DFT results

Calculations on La2FeO5 (Pnma, no. 62) with r2SCAN+U yield a magnetization of 0.38 T and an electron spin polarisation at εF of 100 %.